Computed values

Compound, Symmetry, Case, Functional, Remark, Result
Tl2PdCl3Br, Amm2, -, HSE06 hybrid DFT, doubtful, computed widest gap near the Fermi level 1.968 eV
AgZn2GaSe4, Pm, "Pb_Ga defect, 1 in 4", SG4, doubtful: it includes the strain energy of another functional's geometry, substitution energy 0.9 eV
orthorhombic SiS2, -, "Ru_Si defect, 1 in 16", r2SCAN+rVV10, -, net spin moment of the cell 2 μB; largest spin moment on one atom 1.091 μB
Ni8Sb, I4/mmm, "(001) slab, 7.2 Å film", r2SCAN+rVV10, doubtful, net magnetic moment 0.5 μB/atom
CaPdNiAl5, Imm2, "V_Ca^{0} defect, 32-atom cell, from the pure elements", PET-OMat-S (machine-learned potential), -, formation energy 3.1 eV
Zr8N2O, C2/m, "(010) slab, 11.5 Å film", r2SCAN meta-GGA, -, mean distance to the nearest neighbour 2.192 Å; distance between the film's outermost nuclei 10.82 Å; shortest distance between two atoms 2.141 Å
In6P2As3Sb, C2, "Ge_P defect (site 1 of 2), 1 in 6", DFT (PBEsol), -, substitution energy 1.1 eV
macedonite (PbTiO3), -, "Cr_Ti defect, 1 in 8", HSE06 hybrid DFT, doubtful, computed widest gap near the Fermi level 1.497 eV